Q: What does DFT (PBEsol) give for the cobalt nickel silicide CoNi$_2$Si$_6$ (P$\bar{3}$m1)?
A: The near-Fermi-level density of states (DOS, window half-width ≈ 0.2 eV) is 0.177 states/eV per atom.